First-principles data

Calculations on Cs2SnPbI6 (space group Pmn21) with GGA-PBE (remark: doubtful) yield a hole effective mass (harmonic mean over directions) of 1.247 m_0.

Calculations on Mg8Te3SSe4 (space group R-3m) with GGA-PBEsol yield a hole effective mass (harmonic mean over directions) of 0.314 m_0, a highest Γ-point phonon frequency of the simulation cell of 325.3 cm-1, a mixing energy relative to Mg2SSe and Mg2TeSe in the R-3m structure of 26.90 meV/atom, a Hill shear modulus of 39.16 GPa, a Young's modulus (Voigt–Reuss–Hill average) of 96.26 GPa and a C11 of 111.1 GPa.

Calculations on ScAlN2 (space group P-4m2) with LDA yield a hole effective mass (harmonic mean over directions) of 1.778 m_0.

Calculations on As1 Hg1 Na1 Sb3 Sc3 (space group R3m) with vdW-DF-C09 yield a hole effective mass (harmonic mean over directions) of 0.597 m_0.